| compound | case | functional | result |
|---|---|---|---|
| first intermediate in the aqueous cleavage of the B-O bond of BF2-OSi(OH)3 (a cluster model of borosilicate glass) by HF with H3PO4 | 3 further explicit waters, etchant at 1 mol/L, its parts already together, associative path; at this point: adduct | B3LYP-D4/C-PCM | boron–oxygen separation along the bond to the leaving group 1.461 Å |
| gas-phase proton-transfer reaction BBr2OCH3 + CH3OH → BBr(OCH3)2 + HBr | - | ωB97X-D3(BJ) | length of the newly formed B–O bond in the first product 1.35 Å; B–O Mayer bond order in the first product (new bond) 1.37; Hirshfeld atomic charge of boron in product 1 0.24 e; H-Br distance (new bond, second product) 1.42 Å; H–Br Mayer bond order in the second product (new bond) 0.99 |